Simulation summary

* ilmenite-type MnGeO3 (space group R-3), at 15 GPa: r²SCAN average electron effective mass 0.35 m_e
* rutile NbO2 (space group P42/mnm): PBE elastic tensor component C33 346.1 GPa, elastic tensor component C44 92.36 GPa, isotropic Poisson ratio (VRH) 0.315, polycrystalline longitudinal sound velocity 7.982 km s⁻¹, polycrystalline transverse sound velocity 4.149 km s⁻¹, Debye temperature Θ_D from the average sound velocity 604.0 K [measured: NbO2 (low-temperature phase (distorted rutile), I41/a): Debye temperature = 596 K (from elastic constants); NbO2 (tetragonal, I41/a): Poisson's ratio = 0.318 (298 K, Hill average from single-crystal constants, ultrasonic pulse), longitudinal speed of sound = 7.877 km/s (298 K, Hill average from single-crystal constants, ultrasonic pulse), transverse speed of sound = 4.069 km/s (298 K, Hill average from single-crystal constants, ultrasonic pulse)]
* NbSeTe (space group P63mc): LDA (VWN) mean density of states in a window of roughly ±0.2 eV centred on E_F 1.018 states/eV per atom
* cubic As4 Ga3 In1 (space group No. 215), +2.4% biaxial strain in the (001) plane, other dimensions held: PBEsol mean in-plane stress σ_∥ (positive = tensile) 3.062 GPa